| Formula | Symmetry | Functional | Remark | Result |
|---|---|---|---|---|
| tetragonal Mn1 Sn1 Sr1 | No. 129 | r2SCAN+rVV10 | - | formation energy from the elements -0.55 eV/atom |
| KCuTe2 | Cccm | r²SCAN | - | cell volume per atom 29.3 Å^3/atom |
| trigonal Cl6 Fe1 Mn2 | No. 162 | a test of r2SCAN+U's magnetic order (no splitting calculated) | - | average altermagnetic spin splitting (HSE06) 0.000 eV |
| CaCd2MnTe4 | Pmn21 | r2SCAN+rVV10 | - | largest local moment 4.37 Bohr magnetons; Js 0.00 T; energy of the lowest non-ferromagnetic order relative to the ferromagnetic state -4 meV per magnetic atom |
| tetragonal Ba1 Cu1 Ge2 Ni1 | No. 119 | r²SCAN | - | cell volume per atom 20.6 Å^3/atom |
| orthorhombic Na2 Po2 Zn1 | No. 72 | HSE | - | theoretical direct band gap 1.58 eV |
| monoclinic Cu1 O5 Se2 | No. 15 | r2SCAN+rVV10 | - | formation energy from the elements -0.81 eV/atom |
| rhombohedral Ge3 O8 Sr2 | No. 166 | HSE | - | cell volume per atom 12.6 Å^3/atom |
| monoclinic F6 Mo1 Na2 | No. 12 | r2SCAN+U | the magnetic order is undecided | largest local moment 1.09 Bohr magnetons; Js 0.14 T; energy of the lowest non-ferromagnetic order relative to the ferromagnetic state 0.0 meV per magnetic atom |
| rhombohedral Co8 Ga3 Mn3 Sc10 | No. 166 | r²SCAN | - | cell volume per atom 15.5 Å^3/atom |
| trigonal F1 Si1 | No. 164 | r2SCAN+rVV10 | - | formation energy from the elements -1.79 eV/atom |
| tetragonal K1 Te2 Tl1 | No. 140 | HSE | - | theoretical direct band gap 1.14 eV; density 5.75 g/cm3; energy above the convex hull of competing phases 9 meV atom⁻¹ |
| monoclinic Cr1 O7 P2 Sr1 | No. 14 | r2SCAN+U | - | theoretical direct band gap 2.49 eV |
| orthorhombic Cu2 Sc1 Te4 Y1 | No. 35 | GGA-PBEsol | - | total magnetic moment per atom 0.00 μB/atom |
| monoclinic Mn1 Na2 O8 Sr1 V2 | No. 14 | r²SCAN | - | density 3.82 g/cm3; energy above the convex hull of competing phases -17 meV atom⁻¹; cohesion energy 5.43 eV/atom |
| Mg3Co5B2 | Pbam | r²SCAN | - | formation energy from the elements -0.04 eV/atom |